a-HfO₂ (6.7 OH/nm²), reaction O-H* + ZrCl4 → O-ZrCl3* + HCl at a full inhibitor layer of butanethiol (bound by BuSH + OH* → C4H9S* + H2O; 3.3 per nm²), less one molecule per cell,, 1.19 nm² supercell, gas pressure 10 Pa | transition-state theory on HSE06-D3(BJ)//r²SCAN+rVV10 (remark: not checked against measurements; an unconfirmed saddle; one patch of a glass that a learned potential made; the separated products may be too high; with estimated vibrations) | log10 of the net rate per site in s⁻¹, ignoring competing reactions (150 °C): 0.3 | log10 of the net rate per site in s⁻¹, ignoring competing reactions (250 °C): 2.9 | log10 of the net rate per site in s⁻¹, ignoring competing reactions (350 °C): 4.0